First-principles data

crystal  space group  case  functional  remark  result
orthorhombic ThTe2  Pnma, orthorhombic  -  HSE06  -  calculated band gap 0.53 eV
CaCu6O8  Fm-3m  (111) surface, slab: large  learned potential, on a structure that it relaxed and DFT didn't  -  adsorption energy of OH by a learned potential, on a structure that it relaxed and DFT didn't 0.82 eV; adsorption energy of OOH by a learned potential, on a structure that it relaxed and DFT didn't 4.24 eV; adsorption energy of NH3 by a learned potential, on a structure that it relaxed and DFT didn't -0.69 eV
Pt2GeAsS2  P21  (001) surface  the study of adsorption in HSE06+D4 (starting from r2SCAN's structures)  at this coverage  adsorption energy of H by HSE06+D4 -0.31 eV
orthorhombic Ga3AsS3  Pmn21, orthorhombic  -  r2SCAN+rVV10  -  volume 21.6 Å³/atom
(001) tetragonal WSiO5 surface  P4/n, tetragonal  -  r2SCAN  -  surface energy 0.29 J/m2
cubic Li3GaN2  Ia-3, cubic  -  r2SCAN, with faces that a learned potential relaxed and DFT didn't  -  formation energy of a 5 nm particle, from slabs that a learned potential relaxed and DFT didn't -0.572 eV per atom
monoclinic Eu4Hf13N21  C2/m, monoclinic  -  r2SCAN  the magnetic order is undecided  largest atomic moment 6.24 μB; magnetisation 0.01 T; size of the spin polarisation at Fermi level 28 %
(101) tetragonal LiAlTe2 surface  I-42d, tetragonal  against: water  band alignment in G0W0 (on r2SCAN's bands)  from the mean of two faces 0.9 eV apart; about 0.3 eV less on a face of like energy  margin for making hydrogen at pH 7 by G0W0 1.16 eV; limiting margin for splitting neutral water by G0W0 at the most stable face 1.16 eV
monoclinic CaY4N4  P2/m, monoclinic  -  r2SCAN  the magnetic order is undecided  net magnetic moment 0.06 μB/atom
La2BC  C2/m  (401) surface  PBEsol  -  surface energy 0.60 J/m2
Rb6Al3H4F11  Pmm2  -  r2SCAN  -  depth of the self-trapped hole's level 4.65 eV; hole self-trapping energy 1.56 eV
V5Ni2Ru  P4/mmm  -  r2SCAN  -  largest atomic moment 1.49 μB; magnetisation 0.00 T; size of the spin polarisation at Fermi level 0.00 %; lead of parallel spins over the best other order -8 meV per magnetic atom